the reaction AlH2(Cp)* → AlH(Cp)* + H* on Al/Ru-terminated RuAl(110) by rev-vdW-DF2 (remark: this method missed its lab check; an adsorbate's ring lies on the surface, and has nearly left its metal; the top lies below the separated reactants or products) => energy barrier for the surface reaction from the adsorbed initial state 0.03 eV
polar Pca2₁ phase of HfO₂ with 6.25 cat.% Er and compensating vacancies on 1.56% of O sites, Hf₃₀Er₂O₆₃ SQS (one configuration), (111) film strained biaxially by +2%, collective polarization reversal with role reversal of polar and spacer layers by GGA-PBEsol (remark: not checked against measurements; another path to the same state is lower) => ferroelectric switching energy barrier 72.2 meV per formula unit
elemental silicon, Au–N defect pair (Au_Si–N_Si), net magnetization 1 μB (q = +1), 2 μB (q = 0) by HISS + one-dimensional multiphonon theory with HSE06 coupling (remark: the spin is unsure; from an extrapolated curve; such values missed their lab check badly, and real capture can be far faster) => σ_p (direct multiphonon, 300 K, q = 0) 8.5e-15 cm²
4H-carborundum (P6₃mc), vacancy–H defect pair (Vac_Si–Hᵢ), most stable geometry for each charge state by DD-r2SCAN (remark: not checked against measurements) => lowest diagonal component of the elastic dipole tensor in its principal axes, for charge state -2 and a Fermi level at the valence band edge (positive if it swells the crystal) 1.0 eV, intermediate principal value of the elastic dipole tensor (positive = expansive) for charge state -2, Fermi level at the VBM 4.0 eV, elastic dipole tensor, max. principal value (q = -2, E_F at VBM, > 0 for expansion) 12.8 eV
Sb_1 on W(211) by transition-state theory on PBEsol (remark: the same calculation in r2SCAN+rVV10 missed its lab check on barriers) => jump rate per path in the next-easiest direction after the easiest at 25 °C 6.7e-13 s⁻¹, jump rate per path in the next-easiest direction after the easiest at 100 °C 5.4e-08 s⁻¹, jump rate per path in the next-easiest direction after the easiest at 250 °C 0.021 s⁻¹, jump rate per path in the next-easiest direction after the easiest at 400 °C 26 s⁻¹
the aqueous cleavage of the Si-F bond of Si(OH)3-F by water, 6 further explicit waters, in pure water, associative path by ωB97M-V/SMD//B3LYP-D4 (remark: this method missed its lab check; the change with temperature is unreliable) => free energy of activation ΔG_act (80 °C, max. rise from reactants or any prior minimum) 79.5 kJ/mol, log10 of the Eyring rate constant per bond (s⁻¹) in pure water at 80 °C 1.1, free energy of activation ΔG_act (160 °C, max. rise from reactants or any prior minimum) 96.6 kJ/mol, log10 of the Eyring rate constant per bond (s⁻¹) in pure water at 160 °C 1.3
Langmuir–Hinshelwood step WCl₅* + Si* → WCl₄* + SiCl* on Si-precovered (14.5 Si per nm²), Si-terminated tetragonal WSi₂(112), slab area 1.24 × 10⁻¹⁴ cm² per cell by harmonic transition-state theory on RPBE//rev-vdW-DF2 (remark: the barrier may be too high, as the path starts above the reactants' lowest state; the surface itself rearranges; the search may have missed a lower arrangement of the layer; the path may rise further; only an estimate, as no saddle converged; further bonds break past the saddle) => log10(k_f/s⁻¹) at 200 °C, per site at unit coverages -7.2, log10(k_f/s⁻¹) at 300 °C, per site at unit coverages -3.8, log10(k_f/s⁻¹) at 400 °C, per site at unit coverages -1.3
zirconium(IV) oxide (P4₂/nmc), cleavage on the (100) plane, tetragonal phase, slab split between planes separated by 1.80 Å, each face exposing both Zr and O by r2SCAN meta-GGA => decohesion stress at 1.05 Å opening without atomic relaxation 22.9 GPa, decohesion stress at 1.4 Å opening without atomic relaxation 15.4 GPa, decohesion stress at 1.9 Å opening without atomic relaxation 8.12 GPa, decohesion stress at 2.6 Å opening without atomic relaxation 3.16 GPa, decohesion stress at 3.6 Å opening without atomic relaxation 0.81 GPa
Al-site Zn at the [11̄0] symmetric tilt Σ3 (112) grain boundary in CsCl-type IrAl, solute on the most highly compressed Al site, 0.88 nm² of boundary per solute atom by r2SCAN meta-GGA (remark: not checked against measurements) => E_seg vs. substitutional solute in bulk IrAl (E_seg < 0: segregation favored) 0.22 eV
m-hafnium(IV) oxide, Fe interstitial (Feᵢ), net magnetization 3 μB (q = +1), 2 μB (q = 0) by r2SCAN meta-GGA (remark: this method missed its lab check) => charge-state transition level (0/+) referenced to the VBM 3.62 eV, charge-state transition level (0/+) under the CBM 0.97 eV
the aqueous conversion of [Bi(C3H4N2)2(H2O)6]³⁺ (dodecahedral, singlet, ligand bound by 2 ring N, protonated at ring N ×2) to [Bi(C3H4N2)2(H2O)5]³⁺ (pentagonal bipyramidal, singlet, ligand bound by 2 ring N, protonated at ring N ×2), balanced by liquid water; ligand, in any protonation state: imidazole by PBE0-D3(BJ)/SMD//B3LYP-D4 with no outer waters (remark: not checked against measurements) => ΔG° at 25 °C -4.9 kJ/mol
La- and F-doped o-Hf₀.₅Zr₀.₅O₂ (Pca2₁), La on 3.12% of cation sites and F on 1.56% of anion sites, stress-free, one Zr₁₆Hf₁₅LaO₆₃F SQS, homogeneous ferroelectric reversal, oxygen shifting across the cation planes via the Pbcm phase by r2SCAN+rVV10 (remark: not checked against measurements) => ferroelectric switching energy barrier 142.0 meV per formula unit, energy of the switched state relative to the initial state, with the dopant sites unchanged 0.5 meV per formula unit, spontaneous polarization P_s (half the switched charge along c) 66.4 μC/cm²
vanadium aluminium carbide (P6₃/mmc), MAX phase, (0001)[11̄00] shear, other stresses relaxed by r2SCAN meta-GGA => interatomic distance of the most elongated V-Al neighbor pair at 12.2% applied shear strain 3.092 Å, interatomic distance of the most elongated V-Al neighbor pair at 13.1% applied shear strain 3.150 Å, interatomic distance of the most elongated V-Al neighbor pair at 14% applied shear strain 3.228 Å
gallium(III) antimonide, Mn interstitial (Mnᵢ) by HSE06 hybrid DFT (remark: an unsure finite-size correction; a lower state may be missing; this method missed its lab check on levels) => 0–0 transition energy for hole capture starting from charge state +1 0.60 eV, lattice reorganization energy λ (h⁺ capture, initial q = +1) 0.18 eV, ⟨ħω⟩ (h⁺ capture, initial q = +1) 21 meV, Huang–Rhys factor (lower bound) for hole capture in the +1 charge state 8.5, crossing-point barrier for nonradiative multiphonon hole capture by the center in charge state +1 0.24 eV, luminescence peak if a centre of charge +1 captures a hole radiatively 0.42 eV
beta-trisilicon tetranitride, Si–H defect pair (Si_N–Hᵢ), N site type: 3 × Si at mean 1.74 Å, spin polarization 0 μB at q = +2 and 1 μB at q = +1, metastable minimum used for q = +2 by HSE06 hybrid DFT (remark: one charge is never the lowest (negative U); the pair isn't bound at some charges; such barriers missed their lab check, and real ones can be far lower) => Marcus barrier height for electron trapping at the defect with charge +2 1.17 eV, classical barrier to hole trapping by the defect in charge state +1, from configuration-coordinate curves 0.00 eV, Marcus barrier for hole capture in charge state +1 0.00 eV
silanol-terminated SiO₂ (α-cristobalite, (101) face) with 4.9 single ≡Si–OH sites per nm², C atom (in C8H17FeN2; bonded to H, N and 2 C; one of 2 alike) of the adsorbed product of the step O-H* + Fe(iPr-amd)2 → O-Fe(iPr-amd)* + HiPr-amd (iPr-amd = N,N'-diisopropylacetamidinato), areal coverage of 0.61 per square nanometer by r2SCAN on r2SCAN+rVV10 geometries (remark: the product may have lower forms) => Q_Bader of C (ground state) 0.39 e, difference between the highest and lowest initial-state C 1s shifts of like atoms 0.20 eV